Crystal	Space group	System	Theory	Remark	Surface energy γ [J m⁻²]
(001)-oriented Au6Cu5In surface	P2/m, no. 10	19.9 Å thick	vdW-DF3-opt2	doubtful: it includes the strain energy of another functional's geometry	1.37
(11-20)-oriented Fe5Pt surface	R-3m, no. 166	5.8 Å thick	EAM (force field)	not the ground state	0.94
Li3As	P63/mmc	(0001) surface, 3.9 Å film	rev-vdW-DF2	doubtful: it includes the strain energy of another functional's geometry	0.56
(11-20)-oriented Li4SrBi2 surface	R-3m, no. 166	11.9 Å thick	DFT-r2SCAN	-	0.64
YAu4Zn3	R-3m	(10-10) surface, 5.1 Å film	DFT-r2SCAN	doubtful: it includes the strain energy of another functional's geometry	0.90
(110)-oriented ZrTi2Ru3 surface	P4/mmm, no. 123	6.6 Å thick	DFT-r2SCAN	-	2.55
(001)-oriented SrLaSi3 surface	Cmcm, no. 63	14.1 Å thick	DFT-PBEsol	-	0.77
(001)-oriented Ta5W6Mo surface	Immm, no. 71	6.8 Å thick	DFT-HSE06	doubtful: it includes the strain energy of another functional's geometry	3.40
(001)-oriented Ag4Zn2Ga5 surface	C2/m, no. 12	18.9 Å thick	DFT-PBEsol	-	1.02
KLuO2	P63/mmc	(11-20) surface, 6.7 Å film	MACE-MPA-0 (machine-learned potential)	-	0.96
(0001)-oriented Nb3W surface	R-3m, no. 166	4.6 Å thick	DFT-PBEsol	-	2.94
(010)-oriented AgInSe2 surface	Pna2_1, no. 33	12.8 Å thick	DFT-r2SCAN	-	0.32
(100)-oriented Pt3Cu4 surface	I4/mmm, no. 139	4.1 Å thick	PET-OMat-S (machine-learned potential)	-	1.83
GdInO3	Pnma	(001) surface, 8.3 Å film	DFT-r2SCAN	-	1.41
(001)-oriented FeCo4Ni7 surface	P-1, no. 2	6.0 Å thick	MEAM (force field)	-	1.70
(110)-oriented LaScZn2 surface	P4/mmm, no. 123	9.7 Å thick	AM05	doubtful: it includes the strain energy of another functional's geometry	1.26
AuSnSb2	I-42d	(110) surface, 4.5 Å film	DFT-PBEsol	-	0.48
(110)-oriented MgRuCoGe surface	F-43m, no. 216	6.3 Å thick	PBEsol+SOC	doubtful: it includes the strain energy of another functional's geometry	1.77
(010)-oriented Sc2Te3 surface	Immm, no. 71	14.4 Å thick	DFT-HSE06	-	0.28
(001)-oriented Ta4WC5 surface	I4/mmm, no. 139	11.0 Å thick	DFT-r2SCAN	-	1.69
(11-20)-oriented RuNi surface	P3m1, no. 156	3.9 Å thick	DFT-HSE06	doubtful: it includes the strain energy of another functional's geometry	2.07
(001)-oriented BaTeS3 surface	Pnma, no. 62	5.5 Å thick	WC	doubtful: it includes the strain energy of another functional's geometry	0.32
(110)-oriented MoGaO4 surface	I4_1md, no. 109	6.9 Å thick	DFT-r2SCAN	-	1.11
(11-20)-oriented CsYMnBr6 surface	P312, no. 149	7.0 Å thick	DFT-PBEsol	-	0.10
(100)-oriented Ti2NiAs surface	P2_1/m, no. 11	9.3 Å thick	r2SCAN+rVV10	-	2.05
(110)-oriented V3Ru surface	Fm-3m, no. 225	8.4 Å thick	HISS	doubtful: it includes the strain energy of another functional's geometry	3.23
(110)-oriented BaCa2Mg surface	P4mm, no. 99	11.6 Å thick	DFT-HSE06	doubtful: it includes the strain energy of another functional's geometry	0.43
(11-20)-oriented LiBa2CuP2 surface	P-6m2, no. 187	8.6 Å thick	DFT-PBEsol	-	0.73
(11-20)-oriented ordered In0.5Ga0.5P surface	P3m1, no. 156	6.0 Å thick	DFT-PBEsol	-	0.68
(110)-oriented IrCo2Al surface	P4/mmm, no. 123	7.4 Å thick	DFT-r2SCAN	-	1.93
(100)-oriented TiTa8 surface	I4/mmm, no. 139	14.7 Å thick	HSEsol	doubtful: it includes the strain energy of another functional's geometry	2.75
(11-20)-oriented Ta3AsP2 surface	P-6m2, no. 187	9.9 Å thick	MACE-MPA-0 (machine-learned potential)	-	1.89